Computed values

| Formula | Symmetry | Method | Reflectivity at 450 nm [%] | Reflectivity at 550 nm [%] | Reflectivity at 633 nm [%] | Reflectivity at 650 nm [%] |
|---|---|---|---|---|---|---|
| Au$_8$Sn | Immm | DFT (r2SCAN) | 53 | 67 | 79 | 81 |
| BaAg$_6$Se$_4$ | I4/mmm | DFT (r2SCAN) | 29 | 31 | 32 | 32 |
| Ti2Ga3Al3 | Pmmm | DFT (r2SCAN) | 49 | 49 | 44 | 44 |
| LaSnOSe$_2$ | P4/nmm | r2SCAN+rVV10 | 31 | 25 | 21 | 21 |
| Au$_6$In$_2$Ga | P$\bar{3}$m1 | DFT (r2SCAN) | 60 | 53 | 60 | 62 |
| SrMg$_4$AgZn$_2$ | R$\bar{3}$m | DFT (r2SCAN) | 74 | 75 | 75 | 74 |
| Sr3Rh4As4 | I-43m | DFT (r2SCAN) | 39 | 44 | 50 | 51 |
| YIrIn5 | P4/mmm | DFT (r2SCAN) | 56 | 57 | 58 | 57 |
| La$_2$AgO$_4$ | I4/mmm | DFT (r2SCAN) | 9 | 7 | 7 | 8 |
| Sr$_2$MgAg$_3$Ga$_4$ | P$\bar{4}$m2 | DFT (r2SCAN) | 43 | 74 | 76 | 76 |
| YMg$_3$Cu$_3$ | P6$_3$/m | DFT (r2SCAN) | 63 | 70 | 73 | 73 |
| Sc4Sn3 | I-43d | DFT (r2SCAN) | 45 | 48 | 53 | 54 |
| Y$_4$ZrPd$_{15}$ | P4/mmm | DFT (r2SCAN) | 60 | 54 | 51 | 50 |
| TiCu$_3$Ga | Cmcm | DFT (r2SCAN) | 41 | 45 | 48 | 49 |
| DyHg$_2$ | P6/mmm | DFT (r2SCAN) | 45 | 52 | 56 | 56 |
| UAsS | P4/nmm | DFT (r2SCAN) | 32 | 33 | 48 | 49 |
| ErRhGe | Pnma | DFT (r2SCAN) | 43 | 46 | 42 | 42 |
| YAg8In3 | P3m1 | DFT (r2SCAN) | 73 | 77 | 78 | 78 |
| BaPd$_2$As$_2$ | P2$_1$/m | DFT (r2SCAN) | 23 | 47 | 55 | 57 |
| Ca4Pd2N | I4/mmm | DFT (r2SCAN) | 41 | 41 | 56 | 55 |
| Ba$_2$Pt$_6$ZnGe | C2/m | DFT (r2SCAN) | 52 | 52 | 50 | 49 |
| Ti$_4$SnC$_2$ | R$\bar{3}$m | DFT (r2SCAN) | 46 | 40 | 46 | 47 |
| Sr$_2$Pt$_4$GaGe$_3$ | P$\bar{4}$m2 | DFT (r2SCAN) | 49 | 62 | 63 | 62 |
| Ti$_3$TaNi$_2$ | P4/mmm | DFT (r2SCAN) | 48 | 48 | 56 | 59 |
| La$_2$Ni$_2$Zn$_{15}$ | R$\bar{3}$m | DFT (r2SCAN) | 60 | 64 | 63 | 63 |
| LiLuCu$_2$As$_2$ | P$\bar{3}$m1 | DFT (r2SCAN) | 45 | 44 | 47 | 47 |
| YMgNi | P$\bar{6}$2m | DFT (r2SCAN) | 58 | 63 | 61 | 61 |
| Ta$_4$W$_3$Cr | P4/mmm | DFT (r2SCAN) | 50 | 48 | 52 | 53 |
| full-Heusler Fe$_2$VSi | - | DFT (r2SCAN) | 61 | 57 | 55 | 55 |
| Mg$_5$Au$_3$Zn | P6$_3$/mcm | DFT (r2SCAN) | 80 | 84 | 83 | 84 |
| MgNiRh$_2$ | P4/mmm | DFT (r2SCAN) | 64 | 66 | 69 | 70 |
| CaAg$_5$Zn$_7$ | Imm2 | DFT (r2SCAN) | 74 | 81 | 86 | 86 |